Simulation summary

crystal & system & functional & remark & formation energy at the electrode's Fermi level (against N2 molecules) [eV] \\
\hline
N vacancy in a stack of monoclinic HfO2(010) between TiN(001) electrodes with 7.5 more O per nm² & in the electrode, 4.4 Å from interface 1, coordinated by 6 Ti, 9.4×10¹³ cm⁻² & HSE06 & one site in one model; not checked against measurements & 2.74 \\